K2PtCl6 (111) on top of MgAl2C2 (0001)
functional: r2SCAN+rVV10
work of separation: 0.68 J/m²
shortest distance across: 2.41 Å
interface dipole: 1.17 eV

NbGa3 (001) on top of TiSi (110)
functional: r2SCAN+rVV10
work of separation: 2.52 J/m²
shortest distance across: 2.46 Å
contact potential: 0.27 eV

GaS (0001) on top of SrZn2As2 (0001)
functional: r2SCAN+rVV10
work of separation: 0.28 J/m²
shortest distance across: 2.97 Å
interface dipole: -0.36 eV

Fm-3m SnTe(110) on P-31m BaSb2O6(10-11)
functional: r2SCAN+rVV10
work of separation: 0.46 J/m²
shortest distance across: 2.08 Å
interface dipole: -0.25 eV

Pm-3m RbMnF3(100) on F-43m CdS(100)
functional: r2SCAN+rVV10
work of separation: 0.70 J/m²
shortest distance across: 2.27 Å
interface dipole: 0.45 eV

Te (10-10) on top of InGaSb2 (001) [zincblende (100)]
functional: r2SCAN+rVV10
work of separation: 0.60 J/m²
shortest distance across: 2.83 Å
interface dipole: 0.43 eV

ThRh3 (111) on top of Sb (0001)
functional: r2SCAN+rVV10
work of separation: 2.34 J/m²
shortest distance across: 2.53 Å
contact potential: -0.36 eV

F-43m BeS(110) on P-3m1 CaMg2Bi2(10-11)
functional: r2SCAN+rVV10
work of separation: 0.29 J/m²
shortest distance across: 2.57 Å
interface dipole: 0.07 eV